DFT results

[DFT (r2SCAN)] Tl2HfS3 (space group P21/m), (100) surface: specific surface energy = 0.13 J m⁻²
[DFT (r2SCAN)] orthorhombic Zn4MnSe4S (110) surface (space group #44): specific surface energy = 0.60 J m⁻²
[DFT (r2SCAN)] cubic Mo6ZnSi (210) surface (space group #200): specific surface energy = 2.96 J m⁻²
[r2SCAN+rVV10] rock salt YAs (100) surface: specific surface energy = 0.90 J m⁻²
[DFT (r2SCAN)] Sr4Hf3O10 (space group I4/mmm), (100) surface: specific surface energy = 1.17 J m⁻²
[DFT (PBEsol)] tetragonal Li4RuH5 (001) surface (space group #87): specific surface energy = 0.73 J m⁻²
[DFT (r2SCAN)] bromellite (BeO), (21-30) surface: specific surface energy = 1.63 J m⁻²
[r2SCAN+D4] monoclinic C14S4F8 (20-3) surface (space group #14): specific surface energy = 0.08 J m⁻²
[r2SCAN+rVV10] hexagonal CaCuSb (10-12) surface (space group #194): specific surface energy = 0.93 J m⁻²
[DFT (r2SCAN)] trigonal Sm3Mg2Al (0001) surface (space group #164): specific surface energy = 1.10 J m⁻²
[DFT (r2SCAN)] hexagonal Li5PS (21-30) surface (space group #194): specific surface energy = 0.62 J m⁻²
[DFT (r2SCAN)] monoclinic Al(SeH)Se (100) surface (space group #6) (remark: may be polar): specific surface energy = 0.19 J m⁻²
[r2SCAN+rVV10] tetragonal MgHgSn2P4 (100) surface (space group #82): specific surface energy = 0.80 J m⁻²
[r2SCAN+rVV10] cubic Hg3S2F2 (110) surface (space group #199) (remark: may be polar): specific surface energy = 0.71 J m⁻²
[r2SCAN+rVV10] hexagonal Cs3NbCl8 (10-12) surface (space group #186): specific surface energy = 0.18 J m⁻²
[DFT (r2SCAN)] rhombohedral V8Co (3-1-21) surface (space group #148): specific surface energy = 2.75 J m⁻²